In the lab, unstrained TiAl (phase not stated) shows a band gap of 0 eV (metallic, no gap). We ran r²SCAN on L10 titanium aluminide (under uniaxial strain of +2.25% in the [110] direction, other dimensions fixed) and found that its calculated bandgap is 0.00 eV.
We ran rVV10 on C12H4I4O2S4 [P-1] (8 GPa) and found that its softest optical mode frequency at q = 0 (negative if unstable) is 57.48 cm⁻¹.
We ran PBEsol on TiMoCo6 [P-6m2] (at 4 GPa) and found that its DOS within ~0.2 eV of E_F is 0.911 states/eV per atom.
We ran BEEF-vdW on Na3VSe4 [Imm2] (on the lattice of Ag3VSe4) and found that its maximum spin magnetic moment on a single atom is 0.151 μ_B.